compound, case, theory, remark, result
"H-containing amorphous SiOCN (11 at.% H, simulated as Si40O40N18C10H14)", "reaction Si-C + H2S → Si-SH + H-C of one molecule with one Si-C bond, at the bond with the most stable TS found", r2SCAN+rVV10, "barely checked against measurements; the glass is a bond-switching model; probably about 0.2 eV too low, to judge by coupled cluster on molecules", activation barrier (from the molecule's lowest state beside the bond) 1.04 eV
Si(100)-(2×1) with H-Si-Si-H surface dimers, "reaction Si-H* + Cu(dmap)2 → Si-Cu(dmap)* + Hdmap (ligand exchange on a hydrogen-ended surface; dmap = 1-dimethylamino-2-propoxo), cell cross-section 1.18 nm² parallel to the surface", HSE06-D3(BJ)//r2SCAN+rVV10, not checked against measurements; a lower path may exist; crowded by its periodic images; the saddle may be that of another motion, activation barrier (from the adsorbed state) 0.42 eV; transition-state energy (relative to the separated reactants) -0.41 eV; reverse barrier (from the adsorbed products) 0.45 eV
α-cristobalite SiO2(101) surface with 4.9 single silanol groups/nm², "reaction O-H* + Ti(OMe)4 → O-Ti(OMe)3* + MeOH (first ligand exchange), calculated in a cell of 1.63 square nanometers", RPBE//r2SCAN+rVV10, r2SCAN+rVV10 missed its lab check on barriers, "activation barrier (from the adsorbed state) 0.08 eV; transition-state energy (relative to the separated reactants) 0.64 eV; reverse barrier (from the adsorbed products) 0.53 eV; overall barrier (largest rise from any state to a later one, desorption included) 0.64 eV"
bare AlN(10-10), "etch step SF6(g) → 3 F (each on 1 Al) + SF3 (on 1 N) (SF6 breaking its S-F bond), 0.93 nm² cell", r2SCAN+rVV10, not checked against measurements; a spin crossing wasn't calculated, activation barrier (from the adsorbed state) 0.14 eV; transition-state energy (relative to the separated reactants) -0.28 eV; reverse barrier 5.64 eV; overall barrier (largest rise from any state to a later one) 0.14 eV
otherwise bare Si(001) 2×1 surface whose outermost layer is Ge, "reaction CH2* → CH* + H* (decomposition of an adsorbed fragment; the group's H moves to a surface Ge atom that is two bonds from its site) bridging the two atoms of one dimer (Ge and Ge), calculated in a cell of 2.36 square nanometers", RPBE//r2SCAN+rVV10, r2SCAN+rVV10 missed its lab check on barriers, activation barrier 2.61 eV; reverse barrier 1.23 eV
hydroxylated monoclinic ZrO2 (-111) with a bridging OH density of 4.5 nm⁻², "reaction O-AlEt2* + H2O → O-AlEt(OH)* + C2H6 (co-reactant's ligand exchange; following O-H* + AlEt3 → O-AlEt2* + C2H6; the grafted Al is bonded to two O of the surface), calculated in a cell of 1.33 square nanometers", RPBE//r2SCAN+rVV10, r2SCAN+rVV10 missed its lab check on barriers; a higher saddle may lie on the way; a lower path may exist; the barrier may be largely the molecule's release from another site, activation barrier (from the adsorbed state) 1.43 eV; transition-state energy (relative to the separated reactants) 0.80 eV
bare GaAs (110) slab subjected to −3.0% in-plane strain, "reaction Ga(CH3)3(g) → Ga(CH3)2* + CH3* (dissociative adsorption; Ga(CH3)2 goes to the As atom and CH3 to the Ga atom) at two bonded surface atoms (bare Ga and bare As), cell cross-section 1.27 nm² parallel to the surface", r2SCAN+rVV10, this method missed its lab check on barriers; no saddle was found; the barrier from the intact adsorbed state is unknown, activation barrier (from the start of the path) 0.00 eV
"hydroxylated anatase TiO2(001), OH_t density = 4.7 nm⁻² (t = terminal)", "reaction OH* + N2H4 → NHNH2* + H2O (surface group's replacement), cell cross-section 1.28 nm² parallel to the surface", ωB97M-V//r2SCAN+rVV10, not checked against measurements; a barrierless path may exist, "activation barrier (from the adsorbed state) 0.84 eV; transition-state energy (relative to the separated reactants) -0.18 eV; reverse barrier (from the adsorbed products) 0.16 eV; overall barrier (largest rise from any state to a later one, desorption included) 1.35 eV"
ScF3(100) at its fivefold site, "ligand transfer F* + SiHCl(CH3)2 → Cl* + SiHF(CH3)2, which hands Cl to a top Sc atom (originally bonded to 5 F), 1.62 nm² cell", HSE06-D3(BJ)//r2SCAN+rVV10, r2SCAN+rVV10 missed its lab check on barriers; a lower path may exist, activation barrier (from the adsorbed state) 0.72 eV; transition-state energy (relative to the separated reactants) -0.30 eV; reverse barrier (from the adsorbed products) 0.73 eV
Ge(100)(2×1) with two H atoms per dimer (one on each Ge), "etch step (*Ge)2(*GeH)Ge(NH2) + HCl(g) → (*Ge)2GeCl(NH2) + *GeH2 (HCl breaking the Ge-Ge dimer bond), computational cell spanning 1.28 nm² in the surface plane", HSE06-D3(BJ)//r2SCAN+rVV10, r2SCAN+rVV10 missed its lab check on barriers; a higher saddle may lie on the way; a proton is already shared or passed in the adsorbed state, activation barrier (from the adsorbed state) 1.90 eV
"a-Si3N4 (NH2 areal density = 4.3 nm⁻², NH areal density = 4.3 nm⁻²)", "etch step (*N)3Si(OH) + H2O(g) + H2O(g) → (*N)2Si(OH)2 + *NH + H2O(g) (H2O breaking the Si-N back bond, with a second H2O as the proton's relay), Si site with initial bond lengths Si-O 1.65 Å and Si-N 1.74, 1.75, 1.77 Å, breaking the 1.75 Å bond, 1.16 nm² cell", r2SCAN+rVV10, "this method missed its lab check on barriers; a lower path may exist; its edge-sharing tetrahedra may be unusually reactive; one patch of a glass that a learned potential made; one site of one small amorphous model; the surface is metastable, as it has a lower form", activation barrier (from the adsorbed state) 2.84 eV; transition-state energy (relative to the separated reactants) 1.54 eV; reverse barrier (from the adsorbed products) 2.76 eV
α-AlF3(01-12) plus one AlF3 unit, "ligand transfer F* + BCl3 → Cl* + BFCl2, which hands Cl to the added Al atom (originally bonded to 5 F; already with 1 Cl in place of as many F), simulation cell with a 1.92 nm² cross-section parallel to the surface", RPBE//r2SCAN+rVV10, r2SCAN+rVV10 missed its lab check on barriers; a higher saddle may lie on the way; the barrier may be largely the molecule's release from another site; the saddle may be that of another motion, "activation barrier (from the adsorbed state) 1.22 eV; transition-state energy (relative to the separated reactants) 1.38 eV; reverse barrier (from the adsorbed products) 1.07 eV; overall barrier (largest rise from any state to a later one, desorption included) 1.38 eV"
otherwise clean (110)-oriented GaP surface, "reaction C2H5* → H* + C2H4(g) (β-hydride elimination; the group's β H atom goes to a surface P atom that is bonded to its site) at two bonded surface atoms (Ga-C2H5 and bare P), cell cross-section 1.25 nm² parallel to the surface", RPBE//r2SCAN+rVV10, not checked against measurements, "activation barrier 1.22 eV; reverse barrier (from the adsorbed products) 0.52 eV; overall barrier (largest rise from any state to a later one, desorption included) 1.22 eV"
hydroxylated hexagonal La2O3(0001) surface with 10.0 OH/nm², "reaction O-H* + La(iPrCp)3 → O-La(iPrCp)2* + iPrCpH (first ligand exchange), cell cross-section 1.20 nm² parallel to the surface", ωB97M-V//r2SCAN+rVV10, r2SCAN+rVV10 missed its lab check on barriers; a higher saddle may lie on the way; crowded by its periodic images, activation barrier (from the adsorbed state) 0.96 eV; transition-state energy (relative to the separated reactants) -1.36 eV; reverse barrier (from the adsorbed products) 0.37 eV
H-terminated Ge(001)-(2×1), "reaction SiH2Cl2(g) + H* → SiH2Cl* + HCl(g) (exchange with a surface group; the molecule's Si atom gives one of its own H atoms to the leaving group, and takes the surface's) at a surface Sn atom next to Ge, cell cross-section 2.56 nm² parallel to the surface", rev-vdW-DF2//r2SCAN+rVV10, not checked against measurements, "activation barrier (from the adsorbed state) 1.39 eV; transition-state energy (relative to the separated reactants) 1.15 eV; reverse barrier (from an intermediate) 1.32 eV; overall barrier (largest rise from any state to a later one, desorption included) 1.39 eV"
"hydroxylated α-Al2O3(0001), with 15.3 bridging OH per nm²", "reaction O-H* + (O)2SiH2* → (O)3SiH* + H2 (later ligand exchange; following O-H* + SiH2Cl2 → O-SiH2Cl* + HCl and then O-H* + O-SiH2Cl* → (O)2SiH2* + HCl; the grafted Si is bonded to two O of the surface), 1.37 nm² cell", rev-vdW-DF2//r2SCAN+rVV10, r2SCAN+rVV10 missed its lab check on barriers, activation barrier 1.23 eV; reverse barrier (from the adsorbed products) 1.55 eV